Within HSE06 on r2SCAN geometries, an O atom (bonded to 2 In and 2 Zn; 3.57 Å from the defect) at an O vacancy (charge 0; the missing O was bonded to 3 In; nearest metals In at 1.9 Å, In at 2.0 Å, In at 2.6 Å, Ga at 2.7 Å and Ga at 3.2 Å) in a-In–Ga–Zn–O with cation ratio In:Ga:Zn = 2:1:3 (remark: such values missed their lab check; a learned potential made the glass) is found to have a quadrupole coupling C_Q of ¹⁷O of -2.02 MHz.

Within LAK on r2SCAN geometries, an O atom (bonded to 2 Ga and 1 Zn at 1.83 to 2.05 Å) in amorphous gallium-zinc oxide (1:2 Ga:Zn) (defect-free, melt-quenched sample 5) (remark: such values missed their lab check; a learned potential made the glass) is found to have a quadrupole coupling C_Q of ¹⁷O of 4.30 MHz.

An O atom (bonded to 1 In and 2 Ga at 1.84 to 2.15 Å) in amorphous indium-gallium oxide (1:5 In:Ga) (defect-free, melt-quenched sample 3) was studied in r2SCAN with semicore states (remark: such values missed their lab check; a learned potential made the glass), where its quadrupole coupling C_Q of ¹⁷O equals 5.43 MHz.

An O atom (bonded to 4 In; 2.94 Å from the defect) at an O vacancy with one H 3.1 Å away (charge -1; as H on metal; the missing O was bonded to 4 In; the metals nearest to the vacant site are In at 1.7 Å, In at 1.9 Å, In at 2.2 Å, In at 3.1 Å and In at 3.7 Å) in amorphous In-Ga-Zn oxide (In:Ga:Zn = 10:1:1) was studied in DFT-r2SCAN (remark: such values missed their lab check; a learned potential made the glass; it may ionize in a larger cell; metals trap two of the electrons, and in HSE06 such forms are almost never as stable as charge +1), where its quadrupole coupling C_Q of ¹⁷O equals -2.81 MHz and its field-gradient asymmetry η equals 0.67.